{"compound": "zinc-blende GeSi", "space_group": "F-43m, No. 216", "system": "carbon on the germanium site, ordered cell, neutral defect", "method": "r2SCAN", "C off-site displacement Δr [angstrom]": 0.00}
{"compound": "zinc-blende aluminum monophosphide", "system": "carbon on the phosphorus site, charge state -1", "method": "r2SCAN", "C off-site displacement Δr [angstrom]": 0.00}